DFT results

With PBEsol, we obtain for randomly placed Al vacancies in RuAl (Pm-3m) (11.8 per 100 lattice sites, or 24% of the Al sites, begun with parallel moments) (remark: relaxed without spin) a shortest distance from Al to the nearest Al of 2.66 Å, a shortest distance from Al to the nearest Ru of 2.40 Å and a shortest distance from Ru to the nearest Ru of 2.26 Å.